Calculated properties

Q: What does harmonic transition-state theory on RPBE//rev-vdW-DF2 give for the dissociation of adsorbed BOH into adsorbed OH and B on Mo(110)?
A: The base-10 logarithm of the forward reaction rate constant in s⁻¹ at 200 °C is -5.1, the base-10 logarithm of the forward reaction rate constant in s⁻¹ at 300 °C is -2.2, the base-10 logarithm of the forward reaction rate constant in s⁻¹ at 400 °C is -0.1 and the log10 of the reverse reaction rate per site in s⁻¹ at unit coverages and 300 °C is 1.8.

Q: What does harmonic transition-state theory on optB88-vdW//rev-vdW-DF2 give for CH3N(CH)NH2* dissociation into CH3NCH* and NH2* on Rh(111) (remark: the same calculation in rev-vdW-DF2 missed its lab check on barriers)?
A: The base-10 logarithm of the forward reaction rate constant in s⁻¹ at 200 °C is 11.7, the base-10 logarithm of the forward reaction rate constant in s⁻¹ at 300 °C is 12.0, the base-10 logarithm of the forward reaction rate constant in s⁻¹ at 400 °C is 12.3 and the log10 of the reverse reaction rate per site in s⁻¹ at unit coverages and 300 °C is -0.8.

Q: What does harmonic transition-state theory on rev-vdW-DF2 give for ring opening of adsorbed cyclo[CCCCH(O)CH] to CCHCH(O)CC* on Ru(10-15) (remark: this method missed its lab check on barriers)?
A: The base-10 logarithm of the forward reaction rate constant in s⁻¹ at 200 °C is 5.4, the base-10 logarithm of the forward reaction rate constant in s⁻¹ at 300 °C is 6.8, the base-10 logarithm of the forward reaction rate constant in s⁻¹ at 400 °C is 7.7 and the log10 of the reverse rate constant in s⁻¹ at 300 °C is 0.8.